Formula  Space group  System  Theory  Result  experiment
molybdenum tetraboride (MoB$_{4}$)  No. 194  -  r2SCAN meta-GGA  density 5.619 g/cm³; mean distance to the nearest neighbour 1.820 Å; lattice constant a 2.945 Å; lattice constant c 10.95 Å; mean distance from the Mo site to its 8 nearest neighbours 2.271 Å  density 6.176 g/cm³
ε-FeSi-type nickel monosilicide  -  -3% equibiaxial strain in (001)  r2SCAN meta-GGA  density 6.563 g/cm³; mean distance to the nearest neighbour 2.330 Å; shortest distance from Si to its first shell of neighbours 2.330 Å; longest distance from Si to its first shell of neighbours 2.454 Å; strain normal to the (001) plane 4.865 %  unstrained NiSi (Pnma): density 5.99 g/cm³
titanium indium nitride (Ti$_{3}$InN)  No. 221  +3% [001] uniaxial strain  r2SCAN meta-GGA  density 6.190 g/cm³; mean distance to the nearest neighbour 2.249 Å; shortest distance from In to its first shell of neighbours 2.913 Å; longest distance from In to its first shell of neighbours 2.980 Å; mean transverse strain -1.470 %  unstrained Ti3InN (cubic, Pm-3m): density 6.15 g/cm³ (X-ray density)
Ga3In2As4Sb  R3m  -  r2SCAN meta-GGA  density 5.433 g/cm³; mean distance to the nearest neighbour 2.530 Å; lattice constant a 4.193 Å; lattice constant c 51.80 Å; mean distance from the In site to its 4 nearest neighbours 2.657 Å  -
TaNbWC2  P2/m  -  GGA-PBEsol  density 13.15 g/cm³; mean distance to the nearest neighbour 2.144 Å; lattice constant a 5.338 Å; lattice constant b 3.084 Å; lattice constant c 7.603 Å; β of the conventional cell 103.6 °  -
K2RbIrH6  Fm-3m  -  r2SCAN meta-GGA  density 3.920 g/cm³; mean distance to the nearest neighbour 2.032 Å; lattice constant a 8.496 Å; mean distance from K to its 12 nearest neighbours 3.038 Å  -
Tl$_{4}$ICl$_{3}$  No. 8  -  r2SCAN+rVV10  density 6.834 g/cm³; mean distance to the nearest neighbour 3.052 Å; lattice constant a 8.547 Å; lattice constant b 9.898 Å; lattice constant c 6.500 Å; β of the conventional cell 111.8 °  -
intermetallic RuPtAl$_{2}$  No. 47  -  r2SCAN meta-GGA  density 10.62 g/cm³; mean distance to the nearest neighbour 2.585 Å; lattice constant a 3.037 Å; lattice constant b 3.055 Å; lattice constant c 5.898 Å; mean distance from the Ru site to its 12 nearest neighbours 2.703 Å  -
intermetallic CuPd$_{2}$  No. 139  -  r2SCAN meta-GGA  density 11.03 g/cm³; mean distance to the nearest neighbour 2.622 Å; lattice constant a 2.734 Å; lattice constant c 11.13 Å; mean distance from the Cu site to its 12 nearest neighbours 2.659 Å  -
Ag$_{4}$Ge$_{2}$Te$_{5}$S  No. 8  -  r2SCAN meta-GGA  density 5.820 g/cm³; mean distance to the nearest neighbour 2.554 Å; lattice constant a 7.565 Å; lattice constant b 13.27 Å; lattice constant c 7.091 Å; β of the conventional cell 91.77 °  -
tantalum manganese sulfide (TaMnS$_{4}$)  No. 10  -  r2SCAN+rVV10  density 5.037 g/cm³; mean distance to the nearest neighbour 2.406 Å; mean distance from Mn to its 6 nearest neighbours 2.418 Å; mean distance from Ta to its 6 nearest neighbours 2.446 Å  -
intermetallic BaCuAl$_{6}$  No. 123  -  r2SCAN meta-GGA  density 3.699 g/cm³; mean distance to the nearest neighbour 2.700 Å; lattice constant a 4.410 Å; lattice constant c 8.373 Å; mean distance from the Cu site to its 8 nearest neighbours 2.582 Å  -
KLiZnTe2  P3m1  -  r2SCAN meta-GGA  density 4.135 g/cm³; mean distance to the nearest neighbour 2.833 Å; lattice constant a 4.526 Å; lattice constant c 8.301 Å; mean distance from the K site to its 9 nearest neighbours 3.666 Å  -
intermetallic ScZn$_{2}$  No. 227  -  r2SCAN meta-GGA  density 5.875 g/cm³; mean distance to the nearest neighbour 2.749 Å; lattice constant a 7.351 Å; shortest distance from Zn to another atom 2.599 Å  -
Pt2Al3  I4/mmm  -  r2SCAN meta-GGA  density 10.62 g/cm³; mean distance to the nearest neighbour 2.616 Å; lattice constant a 3.302 Å; lattice constant c 13.51 Å; mean distance from the Pt site to its 14 nearest neighbours 2.878 Å  Pt2Al3 (phase not stated): density 9.862 g/cm³ (phase stable below 1794 K, X-ray)
intermetallic TaIrGa$_{5}$  No. 123  -  r2SCAN meta-GGA  density 10.49 g/cm³; mean distance to the nearest neighbour 2.598 Å; lattice constant a 4.212 Å; lattice constant c 6.438 Å; mean distance from the Ta site to its 14 nearest neighbours 2.907 Å  -